Calculated properties

* CsCoF3 (space group P63/mmc), (11-20) surface, 9.3 Å thick: HSE06 E_vac − E_VBM 5.88 eV
* ordered In0.5Al0.5P0.75As0.25 (space group P3m1), (11-20) surface, 8.1 Å thick: sX-LDA E_vac − E_VBM 5.93 eV
* CuC3NH4I (space group P-1), 2D slab, 2-layer-thick film: r2SCAN+D3(BJ) E_vac − E_VBM 4.52 eV
* C3NH5Br, 2D slab: HSE06 E_vac − E_VBM 7.53 eV
* RbLi2BiCl6 (space group R-3), (11-20) surface, 9.9 Å thick: HISS E_vac − E_VBM 8.20 eV
* CaYO4 (space group Cm), (010) surface, 7.5 Å thick: LDA E_vac − E_VBM 5.37 eV
* ordered ZnS0.4Se0.2Te0.4 (space group R3m), (11-20) surface, 8.1 Å thick: PBEsol E_vac − E_VBM 5.51 eV
* RbLiCl2 (space group Cmcm), (100) surface, 10.2 Å film: PBEsol E_vac − E_VBM 6.29 eV
* Cd5ZnSe6 (space group P31m), (10-10) surface, 6.4 Å thick: HSE06 E_vac − E_VBM 6.33 eV
* MgSb2F8 (space group C2/m), 2D slab, 1 layer thick: HSE06+D3 E_vac − E_VBM 7.70 eV
* α-UO3 (space group P-3m1), (10-10) surface, 19.5 Å film: PBEsol+U E_vac − E_VBM 7.31 eV
* In2MnTeO8 (space group Cmmm), (010) surface, 10.4 Å thick: HISS E_vac − E_VBM 8.98 eV
* ScInS3 (space group P21/m), sheet, 1 layer: r2SCAN+D3(BJ) E_vac − E_VBM 6.79 eV
* SnTeS4 (space group C2/m), 2D slab, 3-layer-thick film: HSE12 E_vac − E_VBM 6.31 eV
* Na4UO5 (space group I4/m), (001) surface, 6.9 Å thick: HSE06 E_vac − E_VBM 4.84 eV
* AgCd2GaO4 (space group I-42m), (100) surface, 7.7 Å film: PBEsol E_vac − E_VBM 6.79 eV